Simulation summary

Within r2SCAN meta-GGA, Pd<sub>5</sub>ZrSc<sub>4</sub> in P4/mmm, tetragonal is found to have an a of 3.264 angstrom, a length of lattice vector c of 16.91 angstrom, a ρ<sub>calc</sub> of 7.403 g/cm³, an average nearest-neighbor distance of 2.852 angstrom and a closest atom–atom distance of 2.843 angstrom.

Within HSE06 hybrid DFT, Ge incorporated on the Mn sublattice (Ge<sub>Mn</sub>) in MnLi<sub>2</sub>Br<sub>5</sub> in Cm, monoclinic (1 out of 4) (remark: doubtful: it includes the strain energy of another functional's geometry) is found to have a ΔE<sub>sub</sub> of 1.56 eV.